Computed values

| compound | symmetry | theory | field gradient Vzz (As) [×10²¹ V/m²] | field gradient's asymmetry (As) | quadrupole coupling size (As) [MHz] | highest NQR line (As) [MHz] | field gradient Vzz (Te) [×10²¹ V/m²] | field gradient's asymmetry (Te) |
|---|---|---|---|---|---|---|---|---|
| Ag2AsTeS4 | P1 | r²SCAN+rVV10 | -20.5 | 0.50 | 154 | 80.2 | -61.5 | 0.55 |